First-principles data

| crystal | symmetry | case | method | result |
|---|---|---|---|---|
| LaNi2As2 | P-3m1 | - | PBEsol+DMFT | largest long-lived d-shell local moment in the paramagnetic state 0.088 μB; largest instantaneous d-shell magnetic moment 1.029 μB; quasiparticle mass enhancement factor m*/m_b 1.283 |
| ZrCrN (zirconium chromium nitride) | P4/nmm, #129 | - | PBEsol+DMFT | largest long-lived d-shell local moment in the paramagnetic state 0.394 μB; largest instantaneous d-shell magnetic moment 2.057 μB; quasiparticle mass enhancement factor m*/m_b 1.419 |
| BaRuAs (barium ruthenium arsenide) | P4/nmm, #129 | (001) plane strained biaxially by -2% | PBEsol+DMFT | largest long-lived d-shell local moment in the paramagnetic state 0.088 μB; largest instantaneous d-shell magnetic moment 1.452 μB; quasiparticle mass enhancement factor m*/m_b 1.076 |
| Na2MnSnS4 | I-4 | +3% biaxial strain in the (001) plane, other dimensions held | PBEsol+DMFT | largest long-lived d-shell local moment in the paramagnetic state 4.785 μB; largest instantaneous d-shell magnetic moment 4.808 μB |
| HfNbSe4 (hafnium niobium selenide) | P2/m, #10 | - | PBEsol+DMFT | largest long-lived d-shell local moment in the paramagnetic state 0.237 μB; largest instantaneous d-shell magnetic moment 1.707 μB; quasiparticle mass enhancement factor m*/m_b 1.132 |
| niobium(II) oxide | Pm-3m, #221 | 10 GPa | PBEsol+DMFT | largest long-lived d-shell local moment in the paramagnetic state 0.092 μB; largest instantaneous d-shell magnetic moment 1.578 μB; quasiparticle mass enhancement factor m*/m_b 1.122 |
| ε-Fe2N-type vanadium hemicarbide | - | - | PBEsol+DMFT | largest long-lived d-shell local moment in the paramagnetic state 0.134 μB; largest instantaneous d-shell magnetic moment 1.789 μB; quasiparticle mass enhancement factor m*/m_b 1.231 |
| TaMoPt2 intermetallic | Pmmm, #47 | - | PBEsol+DMFT | largest long-lived d-shell local moment in the paramagnetic state 0.152 μB; largest instantaneous d-shell magnetic moment 1.761 μB; quasiparticle mass enhancement factor m*/m_b 1.072 |
| Hf2V2CN2 | Imm2, #44 | at the lattice parameters of Hf2Nb2CN2 | PBEsol+DMFT | largest long-lived d-shell local moment in the paramagnetic state 0.981 μB; largest instantaneous d-shell magnetic moment 2.078 μB; quasiparticle mass enhancement factor m*/m_b 1.879 |
| VZnSe2 (vanadium zinc selenide) | P-4m2, #115 | at the lattice parameters of VMnSe2 | PBEsol+DMFT | largest long-lived d-shell local moment in the paramagnetic state 2.385 μB; largest instantaneous d-shell magnetic moment 2.811 μB |
| CuSiTe3 | R-3, #148 | - | PBEsol+DMFT | largest long-lived d-shell local moment in the paramagnetic state 0.006 μB; largest instantaneous d-shell magnetic moment 0.274 μB; quasiparticle mass enhancement factor m*/m_b 1.000 |
| PdNO2F6 | Cmmm, #65 | 1.5 GPa | PBEsol+DMFT | largest long-lived d-shell local moment in the paramagnetic state 0.726 μB; largest instantaneous d-shell magnetic moment 1.380 μB |
| ZrNbN2 (zirconium niobium nitride) | P4/mmm, #123 | - | PBEsol+DMFT | largest long-lived d-shell local moment in the paramagnetic state 0.132 μB; largest instantaneous d-shell magnetic moment 1.608 μB; quasiparticle mass enhancement factor m*/m_b 1.108 |
| Nb3CuN | Pm-3m | on the lattice of Nb3AuN | PBEsol+DMFT | largest long-lived d-shell local moment in the paramagnetic state 0.142 μB; largest instantaneous d-shell magnetic moment 1.727 μB; quasiparticle mass enhancement factor m*/m_b 1.139 |
| Pd3Zn intermetallic | Pmmm, #47 | at the lattice parameters of Rh3Zn | PBEsol+DMFT | largest long-lived d-shell local moment in the paramagnetic state 0.027 μB; largest instantaneous d-shell magnetic moment 0.606 μB; quasiparticle mass enhancement factor m*/m_b 1.049 |
| LuCoSi (lutetium cobalt silicide) | P4/nmm, #129 | - | PBEsol+DMFT | largest long-lived d-shell local moment in the paramagnetic state 0.137 μB; largest instantaneous d-shell magnetic moment 1.382 μB; quasiparticle mass enhancement factor m*/m_b 1.134 |